DFT results

Co [Fm-3m], Cr on Co's site; PBEsol; site-projected magnetic moment at the solute, μ_solute: -1.8 Bohr magnetons; change in total magnetic moment due to the defect: -6.5 Bohr magnetons